Compound	Symmetry	Theory	Remark	Result	experiment
BaSO4	Pnma	AM05	from a calculation that gave no moduli	elastic stiffness c11 86.4 GPa; elastic stiffness c12 41.3 GPa; elastic stiffness c13 35.2 GPa; elastic stiffness c33 96.0 GPa; elastic stiffness c44 -2.0 GPa; elastic stiffness c66 17.4 GPa	-
alpha-LiIO3	-	HSE06+D3	-	ε(0) 7.7	static permittivity 6.6 (for longitudinal-wave transducer element)